First-principles data

According to r²SCAN with HSE06 band edges, B_i in rhombohedral BCoO3 (R-3c, no. 167) has an unpaired-electron count n_unp at a net charge of +2 of 3 and an unpaired-electron count n_unp at a net charge of +1 of 2.

At the HSE06 level, the (11-20) rhombohedral InMg2O6Ta surface (R3, no. 146) (2 O termination above O, from the bulk band edges) shows an electron affinity of 2.8 eV.

According to HSE06, N_O in tetragonal ClNdO (P4/nmm, no. 129) (remark: 4f levels left out) has a (3+/2+) charge transition level above the VBM of 0.87 eV, a (3+/2+) charge transition level below the CBM of 5.20 eV, a (2+/0) charge transition level above the VBM of 2.06 eV, a (2+/0) charge transition level below the CBM of 4.01 eV, a (0/-) charge transition level above the VBM of 2.11 eV and a (0/-) charge transition level below the CBM of 3.95 eV.

According to HSE06, Si_Hf–Si_Hf in ferroelectric orthorhombic HfO2 has a pair binding energy for Si_Hf^{0} + Si_Hf^{+} ⇌ (Si_Hf-Si_Hf)^{+} (positive if bound) of 1.07 eV, a pair binding energy for Si_Hf^{0} + Si_Hf^{0} ⇌ (Si_Hf-Si_Hf)^{0} (positive if bound) of 0.94 eV and a pair binding energy for Si_Hf^{-} + Si_Hf^{-} ⇌ (Si_Hf-Si_Hf)^{2-} (positive if bound) of 1.81 eV.